Calculated properties

formula & space group & functional & density of states within about 0.2 eV of the Fermi level [states/eV per atom] & mean Fermi velocity [10⁵ m/s] \\
\hline
Mo & Im-3m & GGA-PBE & 0.629 & 7.964 \\